Compound  System  Functional  Remark  Result
N-substituted 2H-MoSe₂ (P63/mmc, 1% of Se replaced, N_N = 3.2×10²⁰ cm⁻³)  ordered uncharged dopants in a bulk layered crystal, r2SCAN+rVV10-optimized lattice of the undoped material, spin-orbit effects ignored  LAK on r2SCAN+rVV10 geometries  not checked against measurements; its carriers are neither clearly free nor bound  total spin moment per impurity 0.92 Bohr magnetons; N local moment 0.15 Bohr magnetons; mag. moment on the atoms bonded to N 0.03 Bohr magnetons
cubic BN (F-43m) with C on 3.12% of the B sites (2.7×10²¹ cm⁻³)  periodic array of neutral dopants, at the undoped r2SCAN lattice, site symmetry 3m, no spin-orbit coupling  LAK on r2SCAN geometries  not checked against measurements  total spin moment per impurity 1 Bohr magnetons; C local moment 0.46 Bohr magnetons; mag. moment on the atoms bonded to C 0.12 Bohr magnetons